Formula, Space group, Case, expt., Functional, Remark, Result
CFN, Pmmn, -, -, r2SCANh, -, computed direct band gap 7.087 eV
CsRb₃S₂, No. 115, -, -, hybrid DFT (HSE06), -, computed direct band gap 2.885 eV; hole conductivity effective mass (directional harmonic mean) 2.260 m_0
FeSi, P21/c, +0.8% uniaxial strain along [100], "unstrained FeSi (phase not stated): saturation moment per atom = 0.1 μB (5 K, disordered alloy, per Fe atom, magnetisation measurements)", vdW-DF2, -, net spin moment 0.42 μB per atom
GaAl₅P₄As₂, No. 8, -, -, DFT (LDA), doubtful: it includes the strain energy of another functional's geometry, E_f -0.52 eV per atom